DFT results

compound & symmetry & theory & remark & mixing enthalpy with respect to R32 ScGaO$_{3}$ and R32 ScAlO$_{3}$ [meV/atom] \\
\hline
Sc$_{2}$AlGaO$_{6}$ & R3 & GGA-PBE & doubtful: it includes the strain energy of another functional's geometry & -2.345 \\